Calculated properties

Calculations on the carbon defect in Al₄₀Ga₄In₄N₄₈ with HSE (32% exact exchange) with Kumagai-Oba charge correction yield a depth of the thermodynamic transition level ε(+/−) of 1.39 eV and a defect correlation energy U of 0.945 eV.